{"compound": "orthorhombic ScIrGa2", "space_group": "Cmcm", "system": "+1.5% uniaxial strain parallel to [010]", "method": "r2SCAN", "remark": "without LO-TO splitting", "top optical phonon [cm-1]": 236}
{"compound": "cubic ZrNbV4", "space_group": "F-43m", "method": "WC", "density of states within about 0.2 eV of the Fermi level [states/eV per atom]": 1.678}
{"compound": "monoclinic LaSc5O9", "space_group": "Cm", "system": "-0.8% uniaxial strain parallel to [010]", "method": "HSE06", "theoretical band gap [eV]": 4.7}
{"compound": "AgCd2InSe4", "space_group": "I-42m", "method": "PBEsol", "remark": "doubtful: the gap is so narrow that the bands may be inverted", "hole mass (harmonic mean over directions) [m_e]": 0.083}
{"compound": "tetragonal Pb3S2Se", "space_group": "I4/mmm", "method": "MACE-MPA-0 (machine-learned potential)", "volume [Å³/atom]": 28}
{"compound": "monoclinic Sr2HfZrO6", "space_group": "Pm", "method": "SevenNet-0 (machine-learned potential)", "bulk modulus [GPa]": 38}
{"compound": "tetragonal Pd4AuGaP", "space_group": "P4/mmm", "method": "PET-OMat-S (machine-learned potential)", "volume [Å³/atom]": 16}
{"compound": "tetragonal CsNbO3", "space_group": "P4mm", "method": "PBEsol", "remark": "doubtful", "mean electron mass [m_e]": 0.48}